La2Ru3 (Cmce) by r2SCAN -> real permittivity ε′ at 633 nm 4.8, imaginary part of the relative permittivity at 633 nm 28
Li2Mg6Pd (P-3m1) by r2SCAN -> real permittivity ε′ at 633 nm -20, imaginary part of the relative permittivity at 633 nm 19
Y4GeAsTe2 (P2/m) by r²SCAN+rVV10 -> real permittivity ε′ at 633 nm 7.7, imaginary part of the relative permittivity at 633 nm 9.0
ZnIn4Ga5 (C2) by r2SCAN -> real permittivity ε′ at 633 nm -43, imaginary part of the relative permittivity at 633 nm 25
ScMg2Pd3 (Cmmm) by r2SCAN -> real permittivity ε′ at 633 nm -8.5, imaginary part of the relative permittivity at 633 nm 9.3
Ni2AuGa2 (P4/mbm) by r2SCAN -> real permittivity ε′ at 633 nm 6.8, imaginary part of the relative permittivity at 633 nm 20
Gd3Rh2Ag (P4/mmm) by r2SCAN -> real permittivity ε′ at 633 nm -3.1, imaginary part of the relative permittivity at 633 nm 13
TaTe3 (P21/m) by r²SCAN+rVV10 -> real permittivity ε′ at 633 nm 5.1, imaginary part of the relative permittivity at 633 nm 13
Ag2CrO2 (P-3m1) by r²SCAN+U -> real permittivity ε′ at 633 nm 1.4, imaginary part of the relative permittivity at 633 nm 1.7
MgZrAl2 (P4/mmm) by r2SCAN -> real permittivity ε′ at 633 nm 7.0, imaginary part of the relative permittivity at 633 nm 24
YPd2Sb (Fm-3m) by r2SCAN -> real permittivity ε′ at 633 nm -5.0, imaginary part of the relative permittivity at 633 nm 26
La8CuSi2 (C2/m) by r2SCAN -> real permittivity ε′ at 633 nm -6.2, imaginary part of the relative permittivity at 633 nm 21
ordered Mg0.375Zn0.625 (Cmmm) by r2SCAN -> real permittivity ε′ at 633 nm -39, imaginary part of the relative permittivity at 633 nm 21
Mg2MoPd9 (P4/mmm) by r2SCAN -> real permittivity ε′ at 633 nm -9.2, imaginary part of the relative permittivity at 633 nm 25
Y2PdAs2 (P6_3mc) by r2SCAN -> real permittivity ε′ at 633 nm 4.2, imaginary part of the relative permittivity at 633 nm 17
YAg3In2 (C2/m) by r2SCAN -> real permittivity ε′ at 633 nm -9.7, imaginary part of the relative permittivity at 633 nm 18
Zr8NbBi2 (C2/m) by r2SCAN -> real permittivity ε′ at 633 nm -1.1, imaginary part of the relative permittivity at 633 nm 25
Nb2MoIr (P4/mmm) by r2SCAN -> real permittivity ε′ at 633 nm -11, imaginary part of the relative permittivity at 633 nm 39
LaScAs2 (R-3m) by r2SCAN -> real permittivity ε′ at 633 nm 9.5, imaginary part of the relative permittivity at 633 nm 10
PdRh2S4 (Fd-3m) by r2SCAN -> real permittivity ε′ at 633 nm 9.4, imaginary part of the relative permittivity at 633 nm 17
CaAgZn4 (F-43m) by r2SCAN -> real permittivity ε′ at 633 nm -18, imaginary part of the relative permittivity at 633 nm 33
LaPdP (P-6m2) by r2SCAN -> real permittivity ε′ at 633 nm 9.6, imaginary part of the relative permittivity at 633 nm 26
GeSbS (C2/m) by r²SCAN+rVV10 -> real permittivity ε′ at 633 nm 8.4, imaginary part of the relative permittivity at 633 nm 5.1
Sr2RhAl3 (P63/mmc) by r2SCAN -> real permittivity ε′ at 633 nm 1.2, imaginary part of the relative permittivity at 633 nm 17
PdTe2 (Pnma) by r²SCAN+rVV10 -> real permittivity ε′ at 633 nm -14, imaginary part of the relative permittivity at 633 nm 25
Mg2Pd5ZnB2 (P4/mbm) by r2SCAN -> real permittivity ε′ at 633 nm -8.6, imaginary part of the relative permittivity at 633 nm 10
Hf2PtCu3 (P4mm) by r2SCAN -> real permittivity ε′ at 633 nm 10, imaginary part of the relative permittivity at 633 nm 17
LaIn3 (P6_3/mmc) by r2SCAN -> real permittivity ε′ at 633 nm -18, imaginary part of the relative permittivity at 633 nm 23
Rh3In (I4/mmm) by r2SCAN -> real permittivity ε′ at 633 nm -9.8, imaginary part of the relative permittivity at 633 nm 35
Pd8Au2Ge (C2/m) by r2SCAN -> real permittivity ε′ at 633 nm -10, imaginary part of the relative permittivity at 633 nm 19
Ba3Pt3Zn8 (Immm) by r2SCAN -> real permittivity ε′ at 633 nm -5.8, imaginary part of the relative permittivity at 633 nm 13
ZrAgInGa (Pmmm) by r2SCAN -> real permittivity ε′ at 633 nm 7.0, imaginary part of the relative permittivity at 633 nm 21